Calculated properties

Calculations on a (011)-oriented surface of B2 Mo1 Ni1 W1 (space group Imm2, no. 44) (Ni termination above WB and, on the other side, MoB termination above WB) with r²SCAN yield a surface energy averaged over both terminations of 3.56 J/m2 and a mean direction-averaged surface stress (tensile positive) of 4.0 N/m. Calculations on a (001)-oriented surface of B2 Co2 Er1 (space group I4/mmm, no. 139) (B termination above 2 Co and, on the other side, Er termination above B) with r²SCAN yield a surface energy averaged over both terminations of 2.11 J/m2 and a mean direction-averaged surface stress (tensile positive) of -0.2 N/m. With r²SCAN, we obtain for a (101)-oriented surface of As1 B1 Si2 (space group I-42d, no. 122) (Si termination above As and, on the other side, As termination above Si) a surface energy averaged over both terminations of 1.50 J/m2 and a mean direction-averaged surface stress (tensile positive) of 2.7 N/m. With r²SCAN+rVV10, we obtain for a (10-11)-oriented surface of I1 La1 (space group P6<sub>3</sub>/mmc, no. 194) (I termination above La and, on the other side, La termination above I) a surface energy averaged over both terminations of 0.69 J/m2 and a mean direction-averaged surface stress (tensile positive) of 0.4 N/m. Calculations on a (110)-oriented surface of Cd1 Cu4 S8 Sn2 Zn1 (space group P-42m, no. 111) (a half layer of Cu<sub>4</sub>S<sub>4</sub> termination above CdZnSn<sub>2</sub>S<sub>4</sub>) with r²SCAN yield a surface energy averaged over both terminations of 0.48 J/m2 and a mean direction-averaged surface stress (tensile positive) of 0.5 N/m. With r²SCAN, we obtain for a (001)-oriented surface of ordered Zr<sub>0.5</sub>Ti<sub>1.5</sub>Cu (space group P4mm, no. 99) (Ti termination above Ti and Cu and, on the other side, Cu termination above Zr) a surface energy averaged over both terminations of 1.95 J/m2 and a mean direction-averaged surface stress (tensile positive) of 0.9 N/m. Calculations on a (111)-oriented surface of η-Nb<sub>3</sub>Cr<sub>3</sub>C (3 Nb termination above CrC<sub>3</sub> and, on the other side, 3 Cr termination above 3 Nb) with r²SCAN yield a surface energy averaged over both terminations of 2.80 J/m2 and a mean direction-averaged surface stress (tensile positive) of 2.9 N/m. With r²SCAN+U, we obtain for a (10-14)-oriented surface of Cr1 F3 (space group R-3c, no. 167) (a half layer of CrF termination above F) a surface energy averaged over both terminations of 0.98 J/m2, a filled surface-state position with respect to the VB maximum of 1.44 eV and a mean direction-averaged surface stress (tensile positive) of -1.0 N/m. Calculations on a (001)-oriented surface of B2 Ti3 (space group P4/mbm, no. 127) (2 Ti termination above TiB<sub>2</sub> and, on the other side, TiB<sub>2</sub> termination above 2 Ti) with r²SCAN yield a surface energy averaged over both terminations of 2.68 J/m2 and a mean direction-averaged surface stress (tensile positive) of 3.1 N/m. Calculations on a (110)-oriented surface of Be1 Hg2 Te3 (space group Cmc2<sub>1</sub>, no. 36) (HgBeTe termination above Te and, on the other side, Te termination above Hg) with r²SCAN+rVV10 yield a surface energy averaged over both terminations of 0.30 J/m2 and a mean direction-averaged surface stress (tensile positive) of 0.3 N/m. Calculations on a (100)-oriented surface of Au1 Ca1 Ga1 (space group Pnma, no. 62) (a half layer of Ca termination above Ca and, on the other side, a half layer of Ca termination above Ga) with r²SCAN yield a surface energy averaged over both terminations of 1.02 J/m2 and a mean direction-averaged surface stress (tensile positive) of 0.4 N/m. With r²SCAN, we obtain for a (111)-oriented surface of B20 MnSi (space group P2<sub>1</sub>3, no. 198) (a half layer of Si termination above Mn and, on the other side, a half layer of Si termination above 3 Mn) a surface energy averaged over both terminations of 2.07 J/m2 and a mean direction-averaged surface stress (tensile positive) of 0.8 N/m. With r²SCAN, we obtain for a (001)-oriented surface of Ce1 In4 Pd1 (space group Cmcm, no. 63) (In termination above In and CePdIn and, on the other side, In termination above CePdIn) a surface energy averaged over both terminations of 1.01 J/m2 and a mean direction-averaged surface stress (tensile positive) of 0.7 N/m. With r²SCAN, we obtain for a (100)-oriented surface of Sc8 Te3 (space group C2/m, no. 12) (Sc termination above Sc and Sc and, on the other side, ScTe<sub>2</sub> termination above Te) a surface energy averaged over both terminations of 1.01 J/m2 and a mean direction-averaged surface stress (tensile positive) of 0.7 N/m. With r²SCAN, we obtain for a (10-10)-oriented surface of Co12 Hf2 P7 (space group P-6, no. 174) (Co termination above P, Co and Co and, on the other side, Co termination above P and Hf) a surface energy averaged over both terminations of 2.05 J/m2 and a mean direction-averaged surface stress (tensile positive) of 1.1 N/m. Calculations on the (001) surface of La2Pd4InGa3 (space group P-4m2) (ending in Ga over 2 Pd and, on the other side, ending in La over Pd) with r²SCAN yield a surface energy averaged over both terminations of 1.28 J/m2 and a mean direction-averaged surface stress (tensile positive) of 1.6 N/m. Calculations on the (110) surface of Hg2CdSe2S (space group Cmc21) (ending in Hg2Se2 over HgCdSeS and, on the other side, ending in HgCdSeS over HgCdSeS) with r²SCAN+rVV10 yield a surface energy averaged over both terminations of 0.33 J/m2 and a mean direction-averaged surface stress (tensile positive) of 0.2 N/m. With r²SCAN, we obtain for the (001) surface of Ba2CaMgAl2F14 (space group C2/c) (ending in F over Mg and, on the other side, ending in F over F and BaAlF) a surface energy averaged over both terminations of 0.79 J/m2, a filled surface-state position with respect to the VB maximum of 0.51 eV, an onset of empty surface states below the bulk CB edge of 0.63 eV and a mean direction-averaged surface stress (tensile positive) of 0.2 N/m. Calculations on a (101)-oriented surface of Ag2 O7 Te2 (space group Imma, no. 74) (a half layer of O termination above 2 O and 2 O and, on the other side, a half layer of O termination above O) with r²SCAN yield a surface energy averaged over both terminations of 1.00 J/m2 and a mean direction-averaged surface stress (tensile positive) of 0.4 N/m. Calculations on a (001)-oriented surface of defect chalcopyrite CdGa<sub>2</sub>Te<sub>4</sub> (a half layer of Ga termination above 2 Te) with r²SCAN+rVV10 yield a surface energy averaged over both terminations of 0.63 J/m2, a filled surface-state position with respect to the VB maximum of 0.22 eV, an onset of empty surface states below the bulk CB edge of 0.56 eV and a mean direction-averaged surface stress (tensile positive) of 0.8 N/m. With r²SCAN, we obtain for a (100)-oriented surface of B2 RuAl (Al termination above Ru and, on the other side, Ru termination above Al) a surface energy averaged over both terminations of 2.80 J/m2 and a mean direction-averaged surface stress (tensile positive) of 0.0 N/m. Calculations on the (011) surface of MnIr3Al4 (space group Pmmm) (ending in MnAl over IrAl and, on the other side, ending in IrAl over IrAl and IrAl) with r²SCAN yield a surface energy averaged over both terminations of 2.09 J/m2 and a mean direction-averaged surface stress (tensile positive) of 2.0 N/m. With r²SCAN, we obtain for a (111)-oriented surface of L21 AgAuZn<sub>2</sub> (Ag termination above Zn and, on the other side, Zn termination above Au) a surface energy averaged over both terminations of 1.07 J/m2 and a mean direction-averaged surface stress (tensile positive) of 1.4 N/m. Calculations on a (0001)-oriented surface of Mo2 S2 Se4 Ti1 (space group P3m1, no. 156) (Se termination above Mo, Se and S) with r²SCAN+rVV10 yield a surface energy averaged over both terminations of 0.20 J/m2, a cleavage energy of 25.0 meV/Å² and a mean direction-averaged surface stress (tensile positive) of 0.1 N/m.